First-principles data

Compound & Symmetry & Case & Method & Remark & Result \\
\hline
organosilicate glass (SiCOH) with two methyl groups to three Si (modelled as Si27C18O45H54) & - & reaction Si-O + H2S → Si-SH + H-O of one molecule with one Si-O bond, at one 1.63 Å bond picked as typical, with the attacked Si bonded to 3 O and 1 C, and the leaving O to 2 Si at an angle of 148° to the bond & r²SCAN+rVV10 & this method missed its lab check on reaction energies; the glass is a bond-switching model & energy of reaction from the separated gas molecule and glass, negative when energetically favored 0.71 eV \\
Si(100)-(2×1) with two Cl per dimer, one on each dimer atom & - & reaction B2H6 → B2H5* + H* (opening one of the surface's Si-Si bonds), cell footprint 1.18 nm², gas pressure set to 10 Pa & transition-state theory on rev-vdW-DF2//r²SCAN+rVV10 & this method missed its lab check on sticking probabilities; the product can fall back, so it assumes a further step that takes 1 s; with estimated vibrations & log10(r_net / s⁻¹) per site at 150 °C, competing reactions neglected -25.2; log10(r_net / s⁻¹) per site at 250 °C, competing reactions neglected -20.3; log10(r_net / s⁻¹) per site at 350 °C, competing reactions neglected -18.5; log10(r_net / s⁻¹) per site at 450 °C, competing reactions neglected -17.6 \\
single Cu adatom on the Mo(110) surface alloy with 25 at.% Sb in the outermost layer & - & - & r²SCAN+rVV10 & a lower site may have been missed; the added element's arrangement is assumed & nearest-neighbor Mo distance at the saddle point of the minimum-barrier hop 2.40 Å; perpendicular height at the transition state for the most favourable hop, referenced to the clean surface's highest atom 1.72 Å; q_Bader at the saddle point of the easiest hop -0.10 e; unsigned Hirshfeld spin moment of the adatom in the transition state for the easiest hop 0.00 Bohr magnetons \\
reaction RhCp(CO)2* → Rh(CO)2* + (Cp)* on Rh(111) precovered with 1.9 (Cp) per nm² & - & 1.57 nm² surface supercell & harmonic transition-state theory on optB88-vdW//rev-vdW-DF2 & the same calculation in rev-vdW-DF2 missed its lab check on clean surfaces' barriers; DFT didn't follow the whole path; may be too fast, as any rise to the separated fragments isn't counted & log10(kf/s⁻¹) at 200 °C 1.6; log10(kf/s⁻¹) at 300 °C 3.4; log10(kf/s⁻¹) at 400 °C 4.6; log10 of the reactive sticking probability at 300 °C, assuming no blocking by the layer 0.0 \\
N substituting for O in a stack of amorphous ZrO2 sandwiched between TiN(001) electrodes & - & site coordinated to 1 Ti and 3 Zr, 2.1 Å from the electrode's surface plane at interface 1, 8.6×10¹³ cm⁻² & LAK & one site in one model; includes another atom's leaving its site & number of electrons donated to the metal gate by the defect, Bader partitioning 0.31; nitrogen Bader charge -1.74 e \\
isolated neutral Ne–Mg atom pair & - & lowest-energy state found, with respect to the isolated atoms & scalar-relativistic r²SCAN & not checked against measurements & interatomic potential at 0.35 Å 840.9 eV; interatomic potential at 0.4 Å 594.3 eV; interatomic potential at 0.45 Å 432.7 eV; interatomic potential at 0.5 Å 324.7 eV; interatomic potential at 0.6 Å 200.4 eV; interatomic potential at 0.7 Å 138.3 eV \\
the gas-phase dissociative ionization e⁻ + RhH(CO)3 → Rh(CO)3⁺ + H + 2 e⁻ & - & - & ωB97M-V//ωB97X-D3(BJ) & not checked against measurements & thermodynamic threshold (T = 0 K) 10.33 eV \\
the aqueous oxidation of the Ge-Si bond of Ge(OSiH3)3-SiH3 (a cluster model of SiGe under its native oxide) by H2O2 & - & 3 further explicit waters, etchant at 1 mol/L, multistep oxidation & PBE0-D3(BJ)/SMD//B3LYP-D4 & this method missed its lab check; the change with temperature is unreliable; ωB97M-V's barriers for Ge and SiGe are far above those from measured etch rates & common logarithm of the transition-state theory (TST) rate per bond per second in 1 molar etchant at 80 °C 0.2 \\
a-Ga-Zn-O (cation ratio Ga:Zn = 5:1) & - & Ga atom (neighbours O at 1.82, 1.87, 1.94 and 1.97 Å; nearest metal Ga at 2.84 Å; 1.64 Å from the defect) at an O vacancy holding one H (charge 0; as H on metal; the missing O was bonded to 3 Ga; nearest metals Ga at 1.6 Å, Ga at 1.7 Å, Ga at 1.9 Å, Zn at 3.2 Å and Ga at 3.3 Å) & HSE06 on r²SCAN geometries & not checked against measurements; a learned potential made the glass; this method's Ga and In couplings were 30 to 70% too small in two measured radicals; the isotropic part lacks core polarization; this form is never the stable one in HSE06 & ⁶⁹Ga isotropic hyperfine coupling constant 671 MHz; principal value of A(⁶⁹Ga) with the smallest magnitude 639 MHz; principal value of A(⁶⁹Ga) with the second-largest magnitude 642 MHz; ⁶⁹Ga hyperfine tensor eigenvalue of greatest magnitude 730 MHz \\
Ta/N co-substituted tetragonal ZrO2 of space group P42/nmc, with Ta on 12.5% of cation sites and N on 6.25% of anion sites & - & stress-free, Zr28Ta4O60N4 SQS supercell, one configuration & LDA & not checked against measurements & average high-frequency dielectric constant ε∞ 5.90 \\
Co(0001) (clean surface) & - & reaction Ru(tmm)(CO)3 → C7H5O3Ru* + H* (by C-H scission; Ru(tmm)(CO)3 = tricarbonyl(trimethylenemethane)ruthenium) at a full inhibitor layer of ethanol (bound by EtOH → C2H5O* + ½ H2; 5.4 per nm²), 1.47 nm² surface unit cell & optB88-vdW//r²SCAN+rVV10 & not checked against measurements; the inhibitors move aside, over an unknown barrier & reaction energy to the adsorbed products, relative to the separated reactants 0.92 eV \\
isolated neutral Pd–Tl atom pair & - & lowest-energy state found, with respect to the isolated atoms & scalar-relativistic MP2 & not checked against measurements & interatomic potential at 0.9 Å 486.9 eV; interatomic potential at 1 Å 309.8 eV \\
GaInO4Zn & P2/m & complex of an Al atom occupying a Ga lattice site and the O self-interstitial, Ga and Zn ordered in rows, charge +1, spin 1/2, about Cs symmetry, nucleus: O with 1 Zn at 2.00 Å and 3 In at 2.15 to 2.18 Å, 3.77 Å from the atom with the most spin, mean of 2 alike & DD-PBE0 on HSE06 geometries & - & a_iso(¹⁷O) -5.28 MHz; anisotropic part b of the ¹⁷O hyperfine interaction (A∥ = a_iso + 2b) -4.81 MHz; CQ(¹⁷O) 0.81 MHz; spin-up minus spin-down electron count in the atom's Voronoi cell 0.027 electrons \\
surface reaction CH3C(C)C(CH2)CH3* + O* ⟶ CH3C(C)C(CH)CH3* + OH* on the Ru(0001) slab & - & - & RPBE//rev-vdW-DF2 & - & reaction barrier referenced to the separately adsorbed reactants 1.46 eV \\
W-O bond breaking by HCl(aq) in WO3 modeled as a WO2(OH)-OWO2OH cluster & - & explicit solvation by 3 extra waters, 1 molar etchant in preassociated form, bond from metal to entering group formed first & ωB97M-V/SMD//B3LYP-D4 & this method missed its lab check; includes the metal's uptake of water; the metal may hold too few waters; forms with a further bridge, which can be much lower, were left out & G(reactant complex) − G(separated reactants) at 25 °C -23.8 kJ mol⁻¹; Gibbs free energy of the first transition state (W-Cl bond formation) relative to the separated reactants at 25 °C -18.8 kJ mol⁻¹; relative Gibbs energy of intermediate 1 (bond intact, new group other than H2O on the metal center, 25 °C, separated reactants = 0) -37.1 kJ mol⁻¹; Gibbs free energy of the second transition state (H transfer) relative to the separated reactants at 25 °C 2.7 kJ mol⁻¹; ΔG of the second intermediate vs. separated reactants (bond intact, new ligand other than H2O on the metal, 25 °C) -12.6 kJ mol⁻¹; ΔG of the product complex vs. separated reactants (25 °C) 19.7 kJ mol⁻¹ \\
splitting of a free MoOCl3 molecule into neutral MoCl3 and O fragments & - & - & ωB97M-V//ωB97X-D3(BJ) & not checked against measurements & BDE(0 K) 5.81 eV \\
isolated slab with 4 metal-atom layers built from bulk Fm-3m ZrO2 in the (100) orientation & - & clean surface & HSE06 on r²SCAN+rVV10 geometries & not checked against measurements; the film left that phase as it relaxed, and what it became depends on the search; the k-mesh can miss a band edge & ionization energy averaged over both surfaces 8.34 eV; mean electron affinity of the two faces 3.29 eV; calculated band gap (counting any surface states) 5.0 eV \\
gas-phase reaction BH2OC(CF3)(CHC(CF3)(O)) → BHOC(CF3)(CHC(CF3)(O)) + H & - & - & ωB97M(2)//PBE0-D3(BJ) & not checked against measurements & reaction enthalpy at 298 K 192.2 kJ mol⁻¹ \\
a-In-Ga-O (cation ratio In:Ga = 1:1) & - & 36 In atoms, quenched sample no. 1, free of defects & r²SCAN with semicore states & such values missed their lab check, which had only other elements; a learned potential made the glass & average absolute nuclear quadrupole coupling constant C_Q of ¹¹⁵In across all sites 232 MHz; mean absolute value of C_Q (e²qQ/h) for ¹¹⁵In in the 13 InO5 polyhedra 256 MHz; mean absolute value of C_Q (e²qQ/h) for ¹¹⁵In in the 20 InO6 polyhedra 216 MHz \\
θ-NTa & P-6m2 & Zr atom occupying a Ta lattice site & RPBE & a doubtful electronic state; not checked against measurements & P_min, lowest principal value of the elastic dipole tensor Pij (P > 0 for expansion) 5.6 eV; intermediate principal elastic dipole component (sign convention: positive = expansive) 6.5 eV; highest principal component of the elastic dipole tensor, P_max (positive for expansion of the host) 6.5 eV \\
4H-SiC & P63mc & interstitial O next to interstitial O, 4H polytype, charge 0, Cs symmetry, local vibrational mode: the 4th highest of 4, mainly a stretch of Si-O, in a phonon gap & r²SCAN & its lab check passed, but had no case like this & ¹⁶O → ¹⁸O isotope shift of the harmonic frequency (both defect O atoms substituted) -12.9 cm^-1 \\
amorphous In-Ga-Zn oxide (In:Ga:Zn = 5:1:3) & - & O atom (bonded to 3 In and 1 Zn; 2.53 Å from the defect) at an O vacancy holding two H (charge 0; as two H on metals; the missing O was bonded to 3 In and 1 Zn; nearest metals In at 2.0 Å, In at 2.5 Å, Zn at 2.5 Å, In at 2.7 Å and In at 2.8 Å) & HSE06 on r²SCAN geometries & such values missed their lab check; a learned potential made the glass; includes a lasting rearrangement of the glass & ¹⁷O quadrupole coupling constant (C_Q) 2.90 MHz \\
BN & F-43m & magnesium replacing boron at the intrinsic stacking fault on the (111) plane, defect charge of -1 & HSE06 on r²SCAN geometries & not checked against measurements & dopant segregation energy at the site closest to the fault plane, taken from the side of the polar fault with the lower dopant energy, negative values meaning segregation is favored -0.464 eV \\
gas-phase reaction GeCl3(NSi2H6) → GeCl3 + NSi2H6 & - & NSi2H6: disilylamido & PBE0-D3(BJ) & not checked against measurements & bond strength as the dissociation enthalpy at T = 298 K 358.9 kJ mol⁻¹; reaction entropy change at 298 K, 1 bar 201 J/(mol K) \\
wet chemical oxidation of the Si-Si bond of Si(SiH3)(OH)F-SiH3 (Si cluster model) with aqueous H2O2 & - & 3 extra explicit H2O, [etchant] = 1 M, multistep oxidation pathway & PBE0-D3(BJ)/SMD//B3LYP-D4 & this method missed its lab check & G(reactant complex) − G(separated reactants) at 25 °C 16.4 kJ mol⁻¹; ΔGIM relative to the sum of the isolated reactants (adduct intermediate, T = 25 °C) 51.8 kJ mol⁻¹; second transition-state free energy at 25 °C for silicon–oxygen bond formation with hydrogen transfer and cleavage of the Si–Si and O–O bonds, referenced to infinitely separated reactants 75.3 kJ mol⁻¹; ΔG of the product complex vs. separated reactants (25 °C) -509.8 kJ mol⁻¹ \\
HfSb & Cmcm & crystal structure from r²SCAN, cell edges a, b, c in order of increasing length & HSE & - & (ρ₀λ)_a, constant mean free path 26.9 ×10⁻¹⁶ Ω m²; ρ₀λ product along b (constant mean free path approximation) 32.0 ×10⁻¹⁶ Ω m²; c-axis ρ₀λ figure of merit in the constant-mean-free-path approximation 27.1 ×10⁻¹⁶ Ω m²; ρ×λ figure of merit (constant mean free path, from the isotropic average of the conductivity tensor) 28.5 ×10⁻¹⁶ Ω m² \\
electron-attachment-induced cleavage of vapor-phase TiH2F into neutral TiH2 and the atomic fluorine anion & - & - & CCSD(T)//ωB97X-D3(BJ) & not checked against measurements & thermodynamic threshold (T = 0 K) 3.15 eV \\
Si₂Ge≡Si• centre near the interface of SiO2 on Si0.75Ge0.25(110) pseudomorphically strained to Si & - & 0.9 Å into the Si0.75Ge0.25 from interface 2, Fermi level at the VBM of Si0.75Ge0.25, against H2 molecules & r²SCAN & one site in one model; not checked against measurements & E^f (q = +1), H-passivated site as reference 1.22 eV; E^f (q = 0), H-passivated site as reference 1.00 eV; E^f (q = -1), H-passivated site as reference 1.68 eV \\
Ru on free-standing 1L h-BN with a V_B under +6% biaxial strain (tensile) & - & initial adsorption site, periodic layer of 71 atoms per supercell & HSE06+rVV10 on r²SCAN+rVV10 geometries & - & E_HOMO − E_vac (atom side) -5.58 eV; lowest unoccupied level relative to vacuum on the atom side -3.39 eV \\
Ga-doped rutile TiO2 with 2 Ga replacing Ti and 1 O vacancy per 8 formula units & - & (110) film, biaxial strain ε = -2%, minimum-energy configuration among those sampled, Cm space group, ideal rutile coordinates with a ≤ b & r²SCAN+rVV10 & not checked against measurements; for one orientation of the dopants; undoped rutile TiO2 comes out much too soft; includes local shifts around the defects & average polar displacement of Ti along a 0.069 Å; average polar displacement of Ti along b 0.069 Å; avg. Ti polar shift ∥ c 0.072 Å; ionic polarisation (point-charge model, formal valences) 14.3 μC cm⁻² \\
amorphous In-Ga-Zn oxide (In:Ga:Zn = 2:1:1) & - & O atom (bonded to 4 In at 2.08 to 2.36 Å), defect-free, quenched sample 1 & r²SCAN with semicore states & such values missed their lab check; a learned potential made the glass; the sign means little, as η is near 1 & ¹⁷O quadrupole coupling constant (C_Q) -1.81 MHz \\
Si3N4(0001) (β phase) covered by NH2 at 6.0 per nm² and NH at 6.0 per nm² & - & etch step (*N)2(*NH)SiF + H2O(g) + H2O(g) → (*N)2SiF(OH)···*NH2 + H2O(g) (H2O adding across the Si-N back bond (to *NH), with a second H2O as the proton's relay), surface unit cell of 1.50 nm² & HSE06-D3(BJ)//r²SCAN+rVV10 & not checked against measurements & total co-adsorption energy of the two molecules in the initial state, negative for binding -0.92 eV; reaction energy at infinite separation of both reactants and products 0.65 eV; reaction energy with products still adsorbed, relative to the separated reactants 0.20 eV; energy change on desorption of the gaseous product 0.45 eV \\